GeSi3O8 (space group P3) by r²SCAN -> volume 16 Å³ per atom
monoclinic Ti₂SeTe₃ (space group P2₁/m) by rev-vdW-DF2 -> volume 26 Å³ per atom